Computed values

thermal ALD of MoSi2 on Si-terminated hexagonal MoSi2(10-11) from Mo(N(CH3)2)4, then SiH3CH3, doses: 10 Pa for 2 s then 100 Pa for 10 s, with 5 s purges by a mean-field microkinetic model on r2SCAN+rVV10//rev-vdW-DF2 (worse than guessing on published processes) (remark: this model missed its lab check; growth from the precursor alone may be false; the model has no sink for the precursor's carbon, so any that stays limits growth; saturation is unsure, as dense layers rebuild the surface; unlimited, CVD-like growth from an endless supply of gas, off the film's composition, with solid MoH (which is unstable to its elements at 300 °C, and so stands for an impure film) favoured; not yet steady) -> net growth per cycle of molybdenum at a deposition temperature of 100 °C 5.1 atoms/nm², net growth per cycle of silicon at a deposition temperature of 100 °C 0.022 atoms/nm²